First-principles data

r2SCAN on HSE06 geometries predicts that the Ti–F complex (Ti_Ga–F_O) in monoclinic Ga2O3 (charge +1, spin 1/2, on the O site with 3 Ga at a mean 1.91 Å and the Ga site with 6 O at a mean 2.00 Å, about C1 symmetry, nucleus: F with 1 Ga at 1.93 Å and 1 Ti at 2.14 Å, part of the defect, 2.14 Å from the atom with the most spin) (remark: in a test radical the isotropic part was over 25% off the all-electron value) has an a_iso(¹⁹F) of 12.4 MHz and an anisotropic ¹⁹F hyperfine constant b (A∥ = a + 2b) of 11.8 MHz.